First-principles data

An ordered monolayer of the phosphonic acid C11H23O3P (R-PO(OH)2 → RPO3H* + H*, R = undec-10-enyl, H* on a surface anion) on bare GaN(10-10) (4.06 molecules per nm², 2 per cell) was studied in rev-vdW-DF2 (remark: this kind of calculation missed its lab check; such tilts were far too large; protons moved, so the layer isn't quite the equation's product), where its average inclination of the tails to the substrate normal equals 43 deg. Within rev-vdW-DF2, an ordered monolayer of the alcohol C8H18O (R-OH → RO* + ½ H2, R = octyl) on bare TiN(100) (3.2 molecules per nm², 2 per cell) (remark: this kind of calculation missed its lab check; such tilts were far too large) is found to have an average inclination of the tails to the substrate normal of 55 deg. An ordered monolayer of the alcohol C4H10O (R-OH → RO* + H*, R = butyl, H* on a surface anion) on bare monoclinic ZrO2(-111) (4.51 molecules per nm², 2 per cell) was studied in rev-vdW-DF2 (remark: this kind of calculation missed its lab check; such tilts were far too large; protons moved, so the layer isn't quite the equation's product), where its average inclination of the tails to the substrate normal equals 19.5 deg. An ordered monolayer of the amine C12H27N (R-NH2 → RNH2*, R = dodecyl) on clean iridium (111) surface (surface density 4.49 molecules per nm², 2 in each cell) was studied in rev-vdW-DF2 (remark: this kind of calculation missed its lab check; such tilts were far too large), where its average inclination of the tails to the substrate normal equals 38 deg. Within rev-vdW-DF2, an ordered monolayer of the thiol C8H18S (R-SH → RS* + ½ H2, R = octyl) on clean aluminum (111) surface (surface density 4.15 molecules per nm², 2 in each cell) (remark: this kind of calculation missed its lab check; such tilts were far too large) is found to have an average inclination of the tails to the substrate normal of 41 deg. Within rev-vdW-DF2, an ordered monolayer of the carboxylic acid C7H6O2 (R-COOH → RCOO* + ½ H2, R = phenyl) on bare CoSi2(111), ending in a Si-Co-Si trilayer (surface density 4.1 molecules per nm², 2 in each cell) (remark: this kind of calculation missed its lab check; such tilts were far too large) is found to have an average inclination of the tails to the substrate normal of 6 deg. An ordered monolayer of the sulfonic acid C6H6O3S (R-SO3H → RSO3* + H*, R = phenyl, H* on a surface anion) on bare monoclinic HfO2(001) substrate (surface density 2.53 molecules per nm², 2 in each cell) was studied in rev-vdW-DF2 (remark: this kind of calculation missed its lab check; such tilts were far too large; includes a rearrangement of the surface), where its average inclination of the tails to the substrate normal equals 56.5 deg.